{"formula": "Si-terminated MoSi2(10-11) slab (hexagonal bulk structure) with SiBr3Cl adsorbed", "xc": "rev-vdW-DF2", "adsorbate Cl–Si bond length [angstrom]": 2.04, "maximum Si–Br bond distance in the adsorbate [angstrom]": 2.22}